| Compound | System | Theory | Remark | Result |
|---|---|---|---|---|
| bare molybdenum(110) | MoCl5 adsorbed on a full inhibitor layer of pentanenitrile (bound by BuCN → C5H8N* + ½ H2; 2.6 per nm²), less one molecule per cell,, 1.54 nm² periodic slab model | transition-state theory on rev-vdW-DF2//r²SCAN+rVV10 | not checked against measurements; with estimated vibrations | Arrhenius activation energy of molecular desorption (400 °C) 5.40 eV; log10 of the rate constant of molecular desorption in s⁻¹ (250 °C) -34.0; log10 of the rate constant of molecular desorption in s⁻¹ (400 °C) -22.4; log10 of the rate constant of molecular desorption in s⁻¹ (550 °C) -15.1 |
| bare TiN(100) | MoF6 adsorbed on a full inhibitor layer of 3-hexyne (bound by hexyne → C6H9* + ½ H2; 2.8 per nm²), less one molecule per cell,, 1.78 nm² cell | transition-state theory on optB88-vdW//r²SCAN+rVV10 | not checked against measurements; its electronic state is in doubt; with estimated vibrations | Arrhenius activation energy of molecular desorption (400 °C) 4.31 eV; log10 of the rate constant of molecular desorption in s⁻¹ (250 °C) -23.8; log10 of the rate constant of molecular desorption in s⁻¹ (400 °C) -14.5; log10 of the rate constant of molecular desorption in s⁻¹ (550 °C) -8.6 |
| bare tungsten(110) | MoCl5 adsorbed on a full inhibitor layer of butanoic acid (bound by nPrCOOH → C4H7O* + O* + ½ H2; 4.0 per nm²), less one molecule per cell,, 1.48 nm² periodic slab model | transition-state theory on rev-vdW-DF2//r²SCAN+rVV10 | not checked against measurements; with estimated vibrations | Arrhenius activation energy of molecular desorption (400 °C) 2.65 eV; log10 of the rate constant of molecular desorption in s⁻¹ (250 °C) -6.9; log10 of the rate constant of molecular desorption in s⁻¹ (400 °C) -1.2; log10 of the rate constant of molecular desorption in s⁻¹ (550 °C) 2.4 |
| bare Cu(111) | 1-hexene adsorbed, 0.88 nm² cell | transition-state theory on r²SCAN+rVV10 | - | Arrhenius activation energy of molecular desorption (250 °C) 0.89 eV; log10 of the prefactor of molecular desorption in s⁻¹ (250 °C) 17.5; log10 of the rate constant of molecular desorption in s⁻¹ (150 °C) 6.8; log10 of the rate constant of molecular desorption in s⁻¹ (250 °C) 8.9; log10 of the rate constant of molecular desorption in s⁻¹ (350 °C) 10.2; log10 of the rate constant of molecular desorption in s⁻¹ (450 °C) 11.2 |
| Ru(0001)-(2×2)-O (0.25 ML, hcp sites) | butanethiol adsorbed, 1.01 nm² periodic slab model | transition-state theory on rev-vdW-DF2//r²SCAN+rVV10 | not checked against measurements | Arrhenius activation energy of molecular desorption (250 °C) 1.58 eV; log10 of the rate constant of molecular desorption in s⁻¹ (150 °C) -0.7; log10 of the rate constant of molecular desorption in s⁻¹ (250 °C) 2.9; log10 of the rate constant of molecular desorption in s⁻¹ (350 °C) 5.3; log10 of the rate constant of molecular desorption in s⁻¹ (450 °C) 7.0 |
| amorphous Al2O3 with 7.2 OH per nm² | MoO2Cl2 adsorbed on a full inhibitor layer of acetic acid (bound by AcOH + OH* → C2H3O2* + H2O; 5.4 per nm²), less one molecule per cell,, 1.11 nm² cell | transition-state theory on ωB97M-V//r²SCAN+rVV10 | not checked against measurements; one patch of a glass that a learned potential made; the reference layer relaxed to a lower form; the slab has a lower form; with estimated vibrations | Arrhenius activation energy of molecular desorption (400 °C) 1.19 eV; log10 of the rate constant of molecular desorption in s⁻¹ (250 °C) 6.4; log10 of the rate constant of molecular desorption in s⁻¹ (400 °C) 8.9; log10 of the rate constant of molecular desorption in s⁻¹ (550 °C) 10.5 |
| amorphous Si3N4 with 4.3 NH2 and 4.3 NH per nm², carrying the product of N-H* + MoCl5 → N-MoCl4* + HCl | H2 adsorbed, 1.16 nm² cell | transition-state theory on HSE06-D3(BJ)//r²SCAN+rVV10 | not checked against measurements; one patch of a glass that a learned potential made; the precursor's own reaction is doubtful; the slab has a lower form | Arrhenius activation energy of molecular desorption (250 °C) 0.01 eV; log10 of the rate constant of molecular desorption in s⁻¹ (150 °C) 12.5; log10 of the rate constant of molecular desorption in s⁻¹ (250 °C) 12.5; log10 of the rate constant of molecular desorption in s⁻¹ (350 °C) 12.5; log10 of the rate constant of molecular desorption in s⁻¹ (450 °C) 12.5 |
| amorphous TiO2 surface bearing 4.1 OH groups per nm² | butylphosphonic acid adsorbed, 1.46 nm² periodic slab model | transition-state theory on ωB97M-V//r²SCAN+rVV10 | not checked against measurements; one patch of a glass that a learned potential made | Arrhenius activation energy of molecular desorption (250 °C) 2.10 eV; log10 of the rate constant of molecular desorption in s⁻¹ (150 °C) -3.9; log10 of the rate constant of molecular desorption in s⁻¹ (250 °C) 0.9; log10 of the rate constant of molecular desorption in s⁻¹ (350 °C) 4.1; log10 of the rate constant of molecular desorption in s⁻¹ (450 °C) 6.4 |
| amorphous Ta2O5 surface bearing 4.7 OH groups per nm² | MoCl5 adsorbed on a full inhibitor layer of ethanol (bound by EtOH + OH* → C2H5O* + H2O; 4.7 per nm²), less one molecule per cell,, 1.27 nm² periodic slab model | transition-state theory on rev-vdW-DF2//r²SCAN+rVV10 | not checked against measurements; it binds more strongly between the inhibitors; one patch of a glass that a learned potential made; rates may be too high at low temperature; the slab has a lower form; with estimated vibrations | Arrhenius activation energy of molecular desorption (400 °C) 0.80 eV; log10 of the rate constant of molecular desorption in s⁻¹ (250 °C) 9.2; log10 of the rate constant of molecular desorption in s⁻¹ (400 °C) 11.0; log10 of the rate constant of molecular desorption in s⁻¹ (550 °C) 12.0 |
| amorphous SiO2 surface bearing 4.1 OH groups per nm² | bis(ethylbenzene)molybdenum adsorbed, 1.45 nm² periodic slab model | transition-state theory on r²SCAN+rVV10 | not checked against measurements; one patch of a glass that a learned potential made; the slab has a lower form | Arrhenius activation energy of molecular desorption (250 °C) 1.10 eV; log10 of the prefactor of molecular desorption in s⁻¹ (250 °C) 18.4; log10 of the rate constant of molecular desorption in s⁻¹ (150 °C) 5.3; log10 of the rate constant of molecular desorption in s⁻¹ (250 °C) 7.8; log10 of the rate constant of molecular desorption in s⁻¹ (350 °C) 9.5; log10 of the rate constant of molecular desorption in s⁻¹ (450 °C) 10.7 |
| AlN(0001) with 3/4 ML NH2 and 1/4 ML NH3 on the top-layer Al atoms | bis(ethylcyclopentadienyl)ruthenium adsorbed, 1.00 nm² periodic slab model | transition-state theory on rev-vdW-DF2//r²SCAN+rVV10 | not checked against measurements; crowded by its periodic images; the polar slab has an unscreened field | Arrhenius activation energy of molecular desorption (250 °C) 0.60 eV; log10 of the rate constant of molecular desorption in s⁻¹ (150 °C) 10.1; log10 of the rate constant of molecular desorption in s⁻¹ (250 °C) 11.5; log10 of the rate constant of molecular desorption in s⁻¹ (350 °C) 12.5; log10 of the rate constant of molecular desorption in s⁻¹ (450 °C) 13.1 |
| amorphous HfO2 surface bearing 6.7 OH groups per nm² | hexanethiol adsorbed, 1.19 nm² periodic slab model | transition-state theory on ωB97M-V//r²SCAN+rVV10 | not checked against measurements; one patch of a glass that a learned potential made | Arrhenius activation energy of molecular desorption (250 °C) 1.23 eV; log10 of the rate constant of molecular desorption in s⁻¹ (150 °C) 3.5; log10 of the rate constant of molecular desorption in s⁻¹ (250 °C) 6.3; log10 of the rate constant of molecular desorption in s⁻¹ (350 °C) 8.2; log10 of the rate constant of molecular desorption in s⁻¹ (450 °C) 9.6 |